{"formula": "IrHfSi", "sg": "Pnma", "case": "ISPIN = 1", "xc": "r2SCAN", "average volume per atom [A^3/atom]": 16}
{"formula": "PbLi2GeS4", "sg": "I-42m", "xc": "r2SCAN", "ρ [g/cm³]": 4.18, "energy relative to competing phases [meV per atom]": -14, "energy of cohesion [eV/atom]": 3.66, "lab value": "density 4.244 g/cm³ (tetragonal, 173 K, calculated from X-ray cell)"}
{"formula": "CuMnF6", "sg": "P2/c", "xc": "r2SCAN", "largest site-resolved magnetic moment [μB]": 2.46, "saturation magnetisation μ_0M_s [T]": 0.00, "min(E_non-FM) − EFM [meV per magnetic atom]": -26}
{"formula": "sodium hydrosulfide (NaHS)", "sg": "R3m", "xc": "r2SCAN", "magnetic moment per atom [μB/atom]": 0.0}
{"formula": "K2Pb2Ge2O7", "sg": "P-3", "xc": "r2SCAN", "theoretical minimum direct band gap [eV]": 3.73}
{"formula": "LuBiO3", "sg": "R3c", "xc": "DD-r²SCANH with spin-orbit coupling", "minimum direct energy gap less the fundamental gap with the dielectric-dependent hybrid DD-r²SCANH [eV]": 0.14}
{"formula": "TaSCl", "sg": "R3m", "xc": "HSE06", "theoretical minimum direct band gap [eV]": 1.25}
{"formula": "OsFe3O8", "sg": "Cmmm", "xc": "r²SCAN+U", "ρ [g/cm³]": 6.36}
{"formula": "Li2BeB2O5", "sg": "C2", "xc": "HSE06", "average volume per atom [A^3/atom]": 7}
{"formula": "rhombohedral antimony", "sg": "R-3m", "xc": "r²SCAN+rVV10", "ρ [g/cm³]": 6.59, "energy relative to competing phases [meV per atom]": 0, "energy of cohesion [eV/atom]": 2.80, "DOS at the Fermi level [per eV per atom]": 0.07, "lab value": "density 6.691 g/cm³ (at STP), cohesive energy 62 kcal/mol"}
{"formula": "MoSI", "sg": "F-43m", "xc": "r2SCAN", "ρ [g/cm³]": 5.90, "energy relative to competing phases [meV per atom]": -3, "energy of cohesion [eV/atom]": 4.01}
{"formula": "SnNiMgCa", "sg": "F-43m", "xc": "PBE", "ΔHf [eV/atom]": -0.2}
{"formula": "ZnBaBr4", "sg": "P-421c", "xc": "r²SCAN+rVV10", "ρ [g/cm³]": 4.42, "energy relative to competing phases [meV per atom]": 18, "energy of cohesion [eV/atom]": 3.41}
{"formula": "Fe4CoLiO8", "sg": "Cm", "xc": "r²SCAN+U", "average volume per atom [A^3/atom]": 10}
{"formula": "FeMnF6", "sg": "I4/mmm", "xc": "r²SCAN+U", "magnetic moment per atom [μB/atom]": 0.0}
{"formula": "FeO2H2F", "sg": "C2221", "xc": "HSE06", "theoretical energy band gap [eV]": 4.6}